Simulation summary

formula	symmetry	system	theory	remark	result
Tl2TeCl6	Fm-3m	positive charge carriers (holes)	r2SCAN+SOC	-	Seebeck coefficient at 300 K (doping 1e+18 per cm³) 741 μV/K; Seebeck coefficient at 300 K (doping 1e+19 per cm³) 542 μV/K; Seebeck coefficient at 300 K (doping 1e+20 per cm³) 343 μV/K; Seebeck coefficient at 300 K (doping 1e+21 per cm³) 140 μV/K
Pt4SrAs6	C2/c	electrons as charge carriers	HSE06+SOC	-	Seebeck coefficient at 300 K (doping 1e+18 per cm³) -407 μV/K; Seebeck coefficient at 300 K (doping 1e+19 per cm³) -217 μV/K; Seebeck coefficient at 300 K (doping 1e+20 per cm³) -73 μV/K; Seebeck coefficient at 300 K (doping 1e+21 per cm³) -24 μV/K
NaCaSiO4H	P2_1	electrons as charge carriers	r2SCAN+SOC	-	Seebeck coefficient at 300 K (doping 1e+18 per cm³) -397 μV/K; Seebeck coefficient at 300 K (doping 1e+19 per cm³) -207 μV/K; Seebeck coefficient at 300 K (doping 1e+20 per cm³) -66 μV/K
cubic SrHfO3	Pm-3m	electrons	HSE06+SOC	-	Seebeck coefficient at 300 K (doping 1e+18 per cm³) -477 μV/K; Seebeck coefficient at 300 K (doping 1e+19 per cm³) -282 μV/K; Seebeck coefficient at 300 K (doping 1e+20 per cm³) -116 μV/K; Seebeck coefficient at 300 K (doping 1e+21 per cm³) -39 μV/K
BiMgBa2Sb	Cmc2_1	electrons as charge carriers	HSE06+SOC	-	Seebeck coefficient at 300 K (doping 1e+18 per cm³) -393 μV/K; Seebeck coefficient at 300 K (doping 1e+19 per cm³) -205 μV/K; Seebeck coefficient at 300 K (doping 1e+20 per cm³) -70 μV/K; Seebeck coefficient at 300 K (doping 1e+21 per cm³) -28 μV/K
ZrCuSiAs-type ZnLaAsO	P4/nmm	positive charge carriers (holes)	r2SCAN+SOC	The undoped crystal's own electrons and holes change the coefficient by 10 μV/K or more up to 10¹⁸ per cm³ at 900 K, and the second set's often at heavier doping and lower temperature too. Those values hang on the gap, and on giving electrons and holes the same relaxation time. r2SCAN usually makes a gap too narrow. HSE06 gives these bands a gap of 1.21 eV	Seebeck coefficient at 300 K (doping 1e+18 per cm³) 453 μV/K; Seebeck coefficient at 300 K (doping 1e+19 per cm³) 267 μV/K; Seebeck coefficient at 300 K (doping 1e+20 per cm³) 132 μV/K; Seebeck coefficient at 300 K (doping 1e+21 per cm³) 44 μV/K
MoCa3O6	P2_1/c	positive charge carriers (holes)	HSE06+SOC	The holes are so heavy that they may hop rather than move in bands, which the calculation assumes	Seebeck coefficient at 300 K (doping 1e+18 per cm³) 782 μV/K; Seebeck coefficient at 300 K (doping 1e+19 per cm³) 584 μV/K; Seebeck coefficient at 300 K (doping 1e+20 per cm³) 386 μV/K; Seebeck coefficient at 300 K (doping 1e+21 per cm³) 195 μV/K
ScBaF5	C2/c	positive charge carriers (holes)	r2SCAN+SOC	The holes are so heavy that they may hop rather than move in bands, which the calculation assumes	Seebeck coefficient at 300 K (doping 1e+18 per cm³) 817 μV/K; Seebeck coefficient at 300 K (doping 1e+19 per cm³) 619 μV/K; Seebeck coefficient at 300 K (doping 1e+20 per cm³) 420 μV/K; Seebeck coefficient at 300 K (doping 1e+21 per cm³) 222 μV/K
lithium nitridoborate (Li3BN2)	P4_2/mnm	electrons as charge carriers	HSE06+SOC	-	Seebeck coefficient at 300 K (doping 1e+18 per cm³) -549 μV/K; Seebeck coefficient at 300 K (doping 1e+19 per cm³) -352 μV/K; Seebeck coefficient at 300 K (doping 1e+20 per cm³) -166 μV/K; Seebeck coefficient at 300 K (doping 1e+21 per cm³) -44 μV/K
Ba2LaInO5	Cmc21	holes	HSE06+SOC	-	Seebeck coefficient at 300 K (doping 1e+18 per cm³) 686 μV/K; Seebeck coefficient at 300 K (doping 1e+19 per cm³) 488 μV/K; Seebeck coefficient at 300 K (doping 1e+20 per cm³) 290 μV/K; Seebeck coefficient at 300 K (doping 1e+21 per cm³) 103 μV/K
ullmannite-type IrBiSe	-	positive charge carriers (holes)	r2SCAN+SOC	The undoped crystal's own electrons and holes change the coefficient by 10 μV/K or more up to 10¹⁸ per cm³ at 600 K and up to 10¹⁹ at 900 K, and the second set's often at heavier doping and lower temperature too. Those values hang on the gap, and on giving electrons and holes the same relaxation time. r2SCAN usually makes a gap too narrow. HSE06 gives these bands a gap of 1.00 eV	Seebeck coefficient at 300 K (doping 1e+18 per cm³) 527 μV/K; Seebeck coefficient at 300 K (doping 1e+19 per cm³) 331 μV/K; Seebeck coefficient at 300 K (doping 1e+20 per cm³) 153 μV/K; Seebeck coefficient at 300 K (doping 1e+21 per cm³) 42 μV/K
anti-ReO3 cuprous nitride	-	electrons as charge carriers	HSE06+SOC	-	Seebeck coefficient at 300 K (doping 1e+18 per cm³) -450 μV/K; Seebeck coefficient at 300 K (doping 1e+19 per cm³) -256 μV/K; Seebeck coefficient at 300 K (doping 1e+20 per cm³) -94 μV/K; Seebeck coefficient at 300 K (doping 1e+21 per cm³) -22 μV/K
protactinium oxytribromide (PaOBr3)	C2/m	positive charge carriers (holes)	HSE06+SOC	-	Seebeck coefficient at 300 K (doping 1e+18 per cm³) 636 μV/K; Seebeck coefficient at 300 K (doping 1e+19 per cm³) 438 μV/K; Seebeck coefficient at 300 K (doping 1e+20 per cm³) 242 μV/K; Seebeck coefficient at 300 K (doping 1e+21 per cm³) 64 μV/K
low-temperature monoclinic barium bismuthate	P2_1/c	positive charge carriers (holes)	r2SCAN+SOC	The undoped crystal's own electrons and holes change the coefficient by 10 μV/K or more up to 10¹⁸ per cm³ at 300 K, up to 10²⁰ at 600 K and up to 10²⁰ at 900 K, and the second set's often at heavier doping and lower temperature too. Those values, of which some even have their sign reversed, hang on the gap, and on giving electrons and holes the same relaxation time. r2SCAN usually makes a gap too narrow. HSE06 gives these bands a gap of 0.60 eV	Seebeck coefficient at 300 K (doping 1e+18 per cm³) 432 μV/K; Seebeck coefficient at 300 K (doping 1e+19 per cm³) 439 μV/K; Seebeck coefficient at 300 K (doping 1e+20 per cm³) 244 μV/K; Seebeck coefficient at 300 K (doping 1e+21 per cm³) 67 μV/K
HfSi2O6	C2/c	electrons as charge carriers	HSE06+SOC	The electrons are so heavy that they may hop rather than move in bands, which the calculation assumes	Seebeck coefficient at 300 K (doping 1e+18 per cm³) -751 μV/K; Seebeck coefficient at 300 K (doping 1e+19 per cm³) -553 μV/K; Seebeck coefficient at 300 K (doping 1e+20 per cm³) -355 μV/K; Seebeck coefficient at 300 K (doping 1e+21 per cm³) -160 μV/K
alpha-alane (aluminium hydride)	-	electrons as charge carriers	HSE06+SOC	-	Seebeck coefficient at 300 K (doping 1e+18 per cm³) -352 μV/K; Seebeck coefficient at 300 K (doping 1e+19 per cm³) -168 μV/K; Seebeck coefficient at 300 K (doping 1e+20 per cm³) -48 μV/K